Calculations on AlSi2P (R3m, rhombohedral) with HSE yield a magnetic moment of 0.00 μ_B/atom.
With r2SCAN+rVV10, we obtain for ordered Cd0.5Zn0.5Sb (P21/c, monoclinic) a volume per atom of 26.4 Å^3/atom.
Calculations on Ag6GeO8S (I41/amd, tetragonal) with r²SCAN yield a visible light transmission (VLT) at 10 nm film thickness of 78 %, a localized surface plasmon resonance quality factor −ε_1/ε_2 at 633 nm of 0.00, a spectral reflectance at 633 nm of 19 %, a reflectance contrast between polarisations at 633 nm of 2 points, a mean imaginary relative permittivity ε″ due to interband transitions in the 800–2500 nm range of 0.5 and a volume-normalized absorption cross-section of a small spherical particle in water, averaged over λ = 700–1350 nm of 1.4 μm² per μm³.
With r²SCAN, we obtain for Os4HfMgSc4 (P4/m, tetragonal) a volume per atom of 18.3 Å^3/atom.
With rev-vdW-DF2, we obtain for MgBaGe (P4/nmm, tetragonal) a density ρ of 4.58 g/cm^3, an energy relative to competing phases of -98 meV atom⁻¹ and a D(E_F) of 0.10 per eV per atom. As measured, it has a density of 4.54 g/cm³ (anti-PbFCl type, directly measured density).
With HSE, we obtain for BiO(IO3) (bismuth oxyiodate) (Pca21, orthorhombic) a calculated min. direct gap of 3.81 eV.
With AMSET without the carriers' screening of phonons (r2SCAN's bands fitted to HSE06's, with spin-orbit coupling), we obtain for In4S3 (Pnnm, orthorhombic) (temperature: 900, bands: hse06, carriers: holes, doping: 19) a hole mobility at 900 K (AMSET) of 5 cm²/(V s), a hole mobility μ_h at 900 K along the second-highest-mobility axis (AMSET) of 5 cm²/(V s), a relative contribution of polar optical phonons to hole scattering in the pure crystal at 900 K of 92 %, an intrinsic hole–polar-phonon scattering rate at 900 K of 386.7 per ps, a hole mobility at p = 10¹⁹ cm⁻³ and 900 K (AMSET) of 5 cm²/(V s) and an electrical conductivity σ computed with AMSET for 10¹⁹ cm⁻³ hole doping at 900 K of 8 S/cm.
Calculations on GdYH2O2 (P-4m2) with r²SCAN yield a density ρ of 6.17 g/cm^3, an energy relative to competing phases of 1 meV atom⁻¹ and an E_coh per atom of 5.54 eV atom⁻¹.
Calculations on W2Ta3B (Cmcm, orthorhombic) with r²SCAN yield a compression modulus of 266 GPa.
With r²SCAN, we obtain for In2AgLiTe4 (P2221, orthorhombic) a formation energy of -0.58 eV atom⁻¹.
Calculations on Zn3Ta3N (Fd-3m, cubic) with r²SCAN yield a second-highest principal plasma energy divided by the highest of 1, a flat-surface solar absorptance of 46 %, a visible light transmission (VLT) at 200 nm film thickness of 0.00 %, a localized surface plasmon resonance quality factor −ε_1/ε_2 at 555 nm of 0.00, a spectral reflectance at 555 nm of 46 % and a reflectance contrast between polarisations at 555 nm of 0 points.
With r2SCAN with independent particles and HSE06's gap, at long wavelengths, we obtain for La2ZnO4 (Pnma) a zero-frequency birefringence at the independent-particle level of 0.024 and an independent-particle refractive index in the long-wavelength limit of 1.91.
With linear response in r2SCAN, we obtain for TaBS (P-3m1, trigonal) an electron-phonon coupling constant λ of 0.31.
With r2SCAN, from the optical spectrum, we obtain for NiAlSi (Cmce) an intraband plasma frequency of 5.98 eV.
Calculations on AlAsO4 (aluminum arsenate) (P2/c, monoclinic) with r²SCAN yield a highest principal lattice thermal conductivity (LTC) at 300 K from an r2SCAN phonon BTE calculation of 31.32 W m-1 K-1.
Calculations on rock-salt PbTe (Fm-3m) with AMSET without the carriers' screening of phonons (r2SCAN's bands fitted to HSE06's, with spin-orbit coupling) yield a POP share of the total electron scattering rate at 300 K (pure crystal) of 97 %, a thermoelectric power factor (PF) anisotropy ratio, best/worst axis, with electron doping optimised for the best axis (AMSET, T = 300 K) of 1.0, a peak n-type thermoelectric power factor S²σ at 300 K along the most favorable axis, from AMSET of 13.0 μW/(cm K²), an n-type electrical conductivity from AMSET at a carrier density of 10¹⁹ cm⁻³ and T = 300 K of 1382 S/cm and an AMSET-calculated mobility at 300 K for an electron concentration of 10¹⁹ cm⁻³ of 863 cm²/(V s).
Calculations on Be2Si2C3 (I-4m2, tetragonal) with r²SCAN (remark: without LO-TO splitting) yield a highest-frequency Γ mode without LO–TO splitting of 974 cm^-1.
With r²SCAN, we obtain for a (100)-oriented surface of Ta4Sr3KO12 (Im-3, cubic) a surface energy γ of 1.30 J m-2.
Calculations on LaAcO2Te (Cmcm) with r2SCAN+rVV10 yield a calculated bandgap of 2.56 eV.
Calculations on magnesite (MgCO3) (R-3c) (temperature: 300, grain: 20, mass of: C, mass: 72.6) with Boltzmann equation in the hybrid HSE06, with C's mass set to 72.6 yield a κ_C/(κ_P + κ_C) at T = 300 K (phonon BTE, HSE06, mass substitution on one element) of 2.42 %, a HSE06-BTE ratio of four-phonon to total scattering for heat-conducting modes at T = 300 K, with the mass of one atomic species altered of 6.7 %, a MFP above which phonons carry half of the heat at 300 K (HSE06 Boltzmann transport, mass of one element altered) of 21.6 nm, a κ_L along a at 300 K (HSE06 BTE, one element's mass changed) of 13.57 W m-1 K-1, a lattice thermal conductivity along the b axis at 300 K from the Boltzmann transport equation in HSE06 with the atomic mass of one element changed of 13.57 W m-1 K-1 and a κ_ph parallel to c at 300 K from the Peierls–Boltzmann equation at the HSE06 level, with one element assigned a different mass of 10.76 W m-1 K-1.
With HSE, we obtain for BaPt(CN)4 (P4/mcc) a calculated min. direct gap of 3.54 eV and a calculated fundamental gap including spin–orbit effects of 3.32 eV.
With r2SCAN+rVV10, we obtain for Ag3GeS4 (I-42m, tetragonal) a calculated bandgap of 0.00 eV.
Calculations on Zr13Mg4O30 (P1, triclinic) with r²SCAN yield a volume per atom of 11.5 Å^3/atom.
With r²SCAN, we obtain for NbZnMgLaN4 (Cc, monoclinic) a density ρ of 5.41 g/cm^3, an energy relative to competing phases of 107 meV atom⁻¹ and an E_coh per atom of 5.10 eV atom⁻¹.
With HSEsol, we obtain for zincblende copper(I) iodide a formation energy of -0.36 eV atom⁻¹. Experimentally, it has a formation enthalpy of -67.8 kJ/mol (marshite, 298 K).
Calculations on Al6Au5HgMg11LiO24 (P-1, triclinic) with HSE yield a calculated min. direct gap of 2.46 eV and a calculated fundamental gap including spin–orbit effects of 2.19 eV.
Calculations on BiP2O6 (Ccce, orthorhombic) with HSE yield a calculated bandgap of 3.93 eV.
Calculations on CuPt-ordered GaAlAs2 (R3m) with r²SCAN yield a density ρ of 4.48 g/cm^3, an energy relative to competing phases of 3 meV atom⁻¹ and an E_coh per atom of 3.58 eV atom⁻¹.
Calculations on Cd3Hg3TlGeSb3Se12 (R3, rhombohedral) with r2SCAN+rVV10 yield a density ρ of 6.11 g/cm^3, an energy relative to competing phases of 30 meV atom⁻¹ and an E_coh per atom of 2.70 eV atom⁻¹.
Calculations on Ti5Ca4N9 (C2/m, monoclinic) (double counting: following, bands: r2scan, kelvin: 600, wavelength: 5000) with r2SCAN+DMFT at 600 K with no U on the anions yield a calculated paramagnetic-state gap in the dynamical mean-field theory calculation of optical properties of 0.0 eV, a DMFT-calculated reflectivity R at λ = 5000 nm of 79 %, an optical absorption coefficient α at λ = 5000 nm (DMFT) of 22.0 per μm, a ratio of DMFT to DFT optical spectral weight up to 0.5 eV of 99 %, a flat-surface solar absorptivity calculated by DMFT of 72 % and a light transmittance τ_v (metal film, thickness 10 nm, DMFT) of 68 %.
With r²SCAN, we obtain for LiMg2TaN3F (Amm2) (remark: without LO-TO splitting) a highest-frequency Γ mode without LO–TO splitting of 643 cm^-1.
Calculations on AlCdSbTe (R3m, rhombohedral) with AMSET without the carriers' screening of phonons (r2SCAN's bands fitted to HSE06's, with spin-orbit coupling) yield a hole mobility at 600 K (AMSET) of 60 cm²/(V s), a peak thermoelectric power factor (PF) for holes calculated with AMSET at 600 K of 16.1 μW/(cm K²), a S (AMSET, p = 10¹⁹ cm⁻³, T = 600 K) of 323 μV/K, a figure of merit zT at 600 K and optimal hole doping, using an assumed value of κ_l of 0.54, a hole mobility μ_h at 600 K along the second-highest-mobility axis (AMSET) of 75 cm²/(V s) and an intrinsic hole–polar-phonon scattering rate at 600 K of 60.2 per ps.